DFT results

Co₂PtPdCuSi [Pmm2, #25], 1 + 1 superlattice by MACE-MPA-0 (machine-learned potential) → formation energy 0.0 eV per atom
BaCaHg₂Ge₂ [P6̄m2, #187], 2 + 2 superlattice by PET-MAD-S 1.6 (machine-learned potential) → formation energy -0.6 eV per atom
Hf₃Zr₃N₂ [R3̄, #148], 2 + 2 superlattice by r2SCAN → formation energy -1.1 eV per atom
CeZrS₄ [P4/mmm, #123], 1 + 1 superlattice by RPA@r2SCAN → formation energy -1.8 eV per atom
Pd2Pt2CoNi [P4mm], 1 + 1 superlattice by LDA (remark: doubtful: it includes the strain energy of another functional's geometry) → formation energy 0.0 eV per atom
PtAlIn [P4/nmm], 1 + 1 superlattice by RPA@r2SCAN → formation energy -0.7 eV per atom
MnCo2 [Fd-3m] by RPA@PBEsol (remark: doubtful: it includes the strain energy of another functional's geometry) → formation energy 0.0 eV per atom
CoNiFe₂ [Imm2, #44] by PET-OMat-S (machine-learned potential) → formation energy 0.0 eV per atom
Ti₄Ga₂GeC [P6̄m2, #187], 2 + 2 superlattice by PBEsol → formation energy -0.6 eV per atom
Mg₂Sn₂SbPAs₂ [P1, #1], 1 + 1 superlattice by HSE06 → formation energy -0.3 eV per atom
MgPt₂Si₂ [Cmcm, #63] by r2SCAN → formation energy -0.7 eV per atom
Fe₂KSe₂ [I4/mmm, #139] by SOGGA (remark: doubtful: it includes the strain energy of another functional's geometry) → formation energy -0.5 eV per atom
Ta₂NiRh [Pmm2, #25], 3 + 3 superlattice by PBEsol → formation energy -0.3 eV per atom
Zr2PtCo3Si2Ge2 [Pmm2], 1 + 1 superlattice by LDA (remark: doubtful: it includes the strain energy of another functional's geometry) → formation energy -0.8 eV per atom
Ca₂Pt₂Zn [Immm, #71] by r2SCAN → formation energy -1.0 eV per atom
BaSrCu₂Si₄ [Amm2, #38], 1 + 1 superlattice by MACE-MPA-0 (machine-learned potential) → formation energy -0.3 eV per atom